PBEsol+DMFT at 600 K with a fixed double counting, paramagnetic gives Y6Fe3Ni in P-6m2 (double counting: fixed, bands: pbesol, kelvin: 600) an energy gap from paramagnetic DMFT of 0.0 eV, a DMFT quasiparticle mass enhancement m*/mb of 1.60, a coefficient of the T-linear electronic heat capacity per formula unit in DMFT of 87.3 mJ/(mol K²), a maximum single-axis long-lived local moment of the paramagnetic phase from DMFT of 1.30 μ_B and a highest DMFT-calculated instantaneous local moment along the quantization axis of 2.10 μ_B.